## ZnCd2Te3 [Cmc21]
PET-MAD-S 1.6 (machine-learned potential) results
G_Hill: 15.34 GPa
polycrystalline Young's modulus (Hill): 40.89 GPa
highest phonon frequency at q = 0 for the cell used in the calculation: 173.5 1/cm
Poisson's ratio νH in the Hill approximation: 0.333
vL (polycrystal): 3.283 km/s
polycrystalline transverse sound velocity: 1.643 km/s

## CrMoFe [Cmmm]
MACE-MPA-0 (machine-learned potential) results
G_Hill: 96.40 GPa
polycrystalline Young's modulus (Hill): 251.7 GPa
highest phonon frequency at q = 0 for the cell used in the calculation: 251.6 1/cm
Poisson's ratio νH in the Hill approximation: 0.306
vL (polycrystal): 6.335 km/s
polycrystalline transverse sound velocity: 3.352 km/s